Simulation summary

compound, symmetry, method, bulk modulus [GPa]
Nd2ZnAl, Fm-3m, r²SCAN, 56
MnGaB, Cmmm, r²SCAN, 133
Ti₅Ge₃, P6₃/mcm, r²SCAN, 139
BeAl₂VO₆, Pna2₁, r²SCAN+U, 233
AgPdTe2, P-3m1, r²SCAN+rVV10, 86
NdOs₂Si₂, I4/mmm, GGA-PBE, 151
TiVB₄, P6/mmm, r²SCAN, 278
Gd2NiCuGe2, Pmc21, r²SCAN, 98